{"formula": "ReTe2", "sg": "No. 2", "xc": "G0W0 with spin-orbit coupling", "calculated band gap [eV]": 0.96}
{"formula": "RbCu2TaTe4", "sg": "No. 40", "xc": "DD-r2SCANH with spin-orbit coupling", "calculated band gap [eV]": 1.99}
{"formula": "MgSc2O4", "sg": "No. 227", "xc": "r2SCAN0", "calculated band gap [eV]": 6.91}
{"formula": "Ca2AlNbO6", "sg": "No. 225", "xc": "HSE06", "calculated band gap [eV]": 4.53}